Calculated properties

When BaCa₂RuFe₂O₉ (space group P3m1, #156) is calculated with SevenNet-0 (machine-learned potential) (remark: doubtful: the cell and its end members may not have kept one structure), the energy of mixing from Ba3RuFe2O9 and Ca3RuFe2O9 in the P-3m1 structure is 3.468 meV/atom.
We ran PBEsol+U on Ba2CaRuFe2O9 (space group P-3m1) (remark: doubtful: it includes the strain energy of another functional's geometry) and found that its energy of mixing from Ba3RuFe2O9 and Ca3RuFe2O9 in the P-3m1 structure is 9.554 meV/atom.